Calculated properties

With rMS-RPBEl, we obtain for CaPdAgSn2 (I-4m2) an average DOS within approximately ±0.2 eV of the Fermi level of 0.446 states/eV per atom.

With r2SCAN, we obtain for Fe6IrSi (R-3m) (using the Fe6IrGa cell parameters) a B_0 of 156 GPa.